DFT results

When Pt2Pd10AsP (I4/mmm) is calculated with PBEsol, the ΔE$_f$ is -0.2 eV per atom.